Simulation summary

- orthorhombic B2Mo2Ru (space group Pnnm, no. 58), relaxed using the r2SCAN functional, c the shortest axis and b the longest: PBEsol + Boltzmann transport with a constant mean free path (remark: not checked against measurements) transverse orbital magnetoresistance Δρ/ρ (averaged over three axes, with field times mean free path at 100 T nm) 3.9 %, transverse orbital magnetoresistance Δρ/ρ (averaged over three axes, with field times mean free path at 1000 T nm) 75 %, longitudinal orbital magnetoresistance Δρ/ρ (averaged over three axes, with field times mean free path at 100 T nm) 2.0 %, longitudinal orbital magnetoresistance Δρ/ρ (averaged over three axes, with field times mean free path at 1000 T nm) 29 %
- MoB (space group I41/amd), r2SCAN structure: r²SCAN + Boltzmann transport with a constant mean free path (remark: not checked against measurements) transverse orbital magnetoresistance Δρ/ρ (averaged over three axes, with field times mean free path at 100 T nm) 1.2 %, transverse orbital magnetoresistance Δρ/ρ (averaged over three axes, with field times mean free path at 1000 T nm) 38 %, longitudinal orbital magnetoresistance Δρ/ρ (averaged over three axes, with field times mean free path at 100 T nm) 0.64 %, longitudinal orbital magnetoresistance Δρ/ρ (averaged over three axes, with field times mean free path at 1000 T nm) 17 %
- hexagonal Li3Sn4Zn2 (space group P6_3/mmc, no. 194), structure optimized with r2SCAN: LAK + Boltzmann transport with a constant mean free path (remark: not checked against measurements) transverse orbital magnetoresistance Δρ/ρ (averaged over three axes, with field times mean free path at 100 T nm) 3.5 %, transverse orbital magnetoresistance Δρ/ρ (averaged over three axes, with field times mean free path at 1000 T nm) 65 %, longitudinal orbital magnetoresistance Δρ/ρ (averaged over three axes, with field times mean free path at 100 T nm) 1.1 %, longitudinal orbital magnetoresistance Δρ/ρ (averaged over three axes, with field times mean free path at 1000 T nm) 13 %
- cubic Li3Pb (space group Fm-3m, no. 225), structure optimized with r2SCAN: HSE06 + Boltzmann transport with a constant mean free path (remark: not checked against measurements) transverse orbital magnetoresistance Δρ/ρ (averaged over three axes, with field times mean free path at 100 T nm) 0.62 %, transverse orbital magnetoresistance Δρ/ρ (averaged over three axes, with field times mean free path at 1000 T nm) 23 %, longitudinal orbital magnetoresistance Δρ/ρ (averaged over three axes, with field times mean free path at 100 T nm) 0.54 %, longitudinal orbital magnetoresistance Δρ/ρ (averaged over three axes, with field times mean free path at 1000 T nm) 18 %
- Ti5Ge3 (space group P63/mcm), r2SCAN structure: r²SCAN + Boltzmann transport with a constant mean free path (remark: not checked against measurements) transverse orbital magnetoresistance Δρ/ρ (averaged over three axes, with field times mean free path at 100 T nm) 1.3 %, transverse orbital magnetoresistance Δρ/ρ (averaged over three axes, with field times mean free path at 1000 T nm) 35 %, longitudinal orbital magnetoresistance Δρ/ρ (averaged over three axes, with field times mean free path at 100 T nm) 0.43 %, longitudinal orbital magnetoresistance Δρ/ρ (averaged over three axes, with field times mean free path at 1000 T nm) 10 %
- cubic Ir4Sn4Sr3 (space group I-43m, no. 217), structure optimized with r2SCAN: PBEsol + Boltzmann transport with a constant mean free path (remark: not checked against measurements) transverse orbital magnetoresistance Δρ/ρ (averaged over three axes, with field times mean free path at 100 T nm) 2.1 %, transverse orbital magnetoresistance Δρ/ρ (averaged over three axes, with field times mean free path at 1000 T nm) 72 %, longitudinal orbital magnetoresistance Δρ/ρ (averaged over three axes, with field times mean free path at 100 T nm) 1.4 %, longitudinal orbital magnetoresistance Δρ/ρ (averaged over three axes, with field times mean free path at 1000 T nm) 25 %
- YNiGa2 (space group Cmcm), r2SCAN structure, axes a < c < b: HSE06 + Boltzmann transport with a constant mean free path (remark: not checked against measurements) transverse orbital magnetoresistance Δρ/ρ (averaged over three axes, with field times mean free path at 100 T nm) 1.3 %, transverse orbital magnetoresistance Δρ/ρ (averaged over three axes, with field times mean free path at 1000 T nm) 26 %, longitudinal orbital magnetoresistance Δρ/ρ (averaged over three axes, with field times mean free path at 100 T nm) 0.31 %, longitudinal orbital magnetoresistance Δρ/ρ (averaged over three axes, with field times mean free path at 1000 T nm) 7.4 %
- hexagonal SSn3Zr5 (space group P6_3/mcm, no. 193), structure optimized with r2SCAN: LAK + Boltzmann transport with a constant mean free path (remark: not checked against measurements) transverse orbital magnetoresistance Δρ/ρ (averaged over three axes, with field times mean free path at 100 T nm) 2.9 %, transverse orbital magnetoresistance Δρ/ρ (averaged over three axes, with field times mean free path at 1000 T nm) 61 %, longitudinal orbital magnetoresistance Δρ/ρ (averaged over three axes, with field times mean free path at 100 T nm) 1.6 %, longitudinal orbital magnetoresistance Δρ/ρ (averaged over three axes, with field times mean free path at 1000 T nm) 28 %
- tetragonal Ba3Ge16Rh4 (space group I4/mmm, no. 139), structure optimized with r2SCAN: HSE06 + Boltzmann transport with a constant mean free path (remark: not checked against measurements) transverse orbital magnetoresistance Δρ/ρ (averaged over three axes, with field times mean free path at 100 T nm) 7.7 %, transverse orbital magnetoresistance Δρ/ρ (averaged over three axes, with field times mean free path at 1000 T nm) 150 %, longitudinal orbital magnetoresistance Δρ/ρ (averaged over three axes, with field times mean free path at 100 T nm) 3.1 %, longitudinal orbital magnetoresistance Δρ/ρ (averaged over three axes, with field times mean free path at 1000 T nm) 36 %
- WCoB (space group Pnma), r2SCAN structure, axes b < a < c: LAK + Boltzmann transport with a constant mean free path (remark: not checked against measurements) transverse orbital magnetoresistance Δρ/ρ (averaged over three axes, with field times mean free path at 100 T nm) 1.8 %, transverse orbital magnetoresistance Δρ/ρ (averaged over three axes, with field times mean free path at 1000 T nm) 50 %, longitudinal orbital magnetoresistance Δρ/ρ (averaged over three axes, with field times mean free path at 100 T nm) 0.50 %, longitudinal orbital magnetoresistance Δρ/ρ (averaged over three axes, with field times mean free path at 1000 T nm) 10 %
- monoclinic Ga5Pd13 (space group C2/m, no. 12), crystal structure from r²SCAN, cell edges b, c, a in order of increasing length: r²SCAN+SOC + Boltzmann transport with a constant mean free path (remark: not checked against measurements) transverse orbital magnetoresistance Δρ/ρ (averaged over three axes, with field times mean free path at 100 T nm) 3.7 %, transverse orbital magnetoresistance Δρ/ρ (averaged over three axes, with field times mean free path at 1000 T nm) 80 %, longitudinal orbital magnetoresistance Δρ/ρ (averaged over three axes, with field times mean free path at 100 T nm) 1.8 %, longitudinal orbital magnetoresistance Δρ/ρ (averaged over three axes, with field times mean free path at 1000 T nm) 31 %
- orthorhombic GeRuTi (space group Ima2, no. 46), relaxed using the r2SCAN functional, c the shortest axis and b the longest: r²SCAN + Boltzmann transport with a constant mean free path (remark: not checked against measurements) transverse orbital magnetoresistance Δρ/ρ (averaged over three axes, with field times mean free path at 100 T nm) 1.7 %, transverse orbital magnetoresistance Δρ/ρ (averaged over three axes, with field times mean free path at 1000 T nm) 41 %, longitudinal orbital magnetoresistance Δρ/ρ (averaged over three axes, with field times mean free path at 100 T nm) 0.61 %, longitudinal orbital magnetoresistance Δρ/ρ (averaged over three axes, with field times mean free path at 1000 T nm) 10 %
- hexagonal Co6Ge6Zr (space group P6/mmm, no. 191), structure optimized with r2SCAN: PBEsol + Boltzmann transport with a constant mean free path (remark: not checked against measurements) transverse orbital magnetoresistance Δρ/ρ (averaged over three axes, with field times mean free path at 100 T nm) 1.8 %, transverse orbital magnetoresistance Δρ/ρ (averaged over three axes, with field times mean free path at 1000 T nm) 44 %, longitudinal orbital magnetoresistance Δρ/ρ (averaged over three axes, with field times mean free path at 100 T nm) 0.62 %, longitudinal orbital magnetoresistance Δρ/ρ (averaged over three axes, with field times mean free path at 1000 T nm) 14 %
- tetragonal Al8Cu4Y (space group I4/mmm, no. 139), structure optimized with r2SCAN: LAK + Boltzmann transport with a constant mean free path (remark: not checked against measurements) transverse orbital magnetoresistance Δρ/ρ (averaged over three axes, with field times mean free path at 100 T nm) 3.3 %, transverse orbital magnetoresistance Δρ/ρ (averaged over three axes, with field times mean free path at 1000 T nm) 82 %, longitudinal orbital magnetoresistance Δρ/ρ (averaged over three axes, with field times mean free path at 100 T nm) 1.5 %, longitudinal orbital magnetoresistance Δρ/ρ (averaged over three axes, with field times mean free path at 1000 T nm) 22 %
- hexagonal CaIn2 (space group P6_3/mmc, no. 194), structure optimized with r2SCAN: r²SCAN+SOC + Boltzmann transport with a constant mean free path (remark: not checked against measurements) transverse orbital magnetoresistance Δρ/ρ (averaged over three axes, with field times mean free path at 100 T nm) 1.6 %, transverse orbital magnetoresistance Δρ/ρ (averaged over three axes, with field times mean free path at 1000 T nm) 92 %, longitudinal orbital magnetoresistance Δρ/ρ (averaged over three axes, with field times mean free path at 100 T nm) 0.20 %, longitudinal orbital magnetoresistance Δρ/ρ (averaged over three axes, with field times mean free path at 1000 T nm) 5.0 %
- YNb6Sn6 (space group P6/mmm), r2SCAN structure: PBEsol + Boltzmann transport with a constant mean free path (remark: not checked against measurements) transverse orbital magnetoresistance Δρ/ρ (averaged over three axes, with field times mean free path at 100 T nm) 4.0 %, transverse orbital magnetoresistance Δρ/ρ (averaged over three axes, with field times mean free path at 1000 T nm) 68 %, longitudinal orbital magnetoresistance Δρ/ρ (averaged over three axes, with field times mean free path at 100 T nm) 1.6 %, longitudinal orbital magnetoresistance Δρ/ρ (averaged over three axes, with field times mean free path at 1000 T nm) 11 %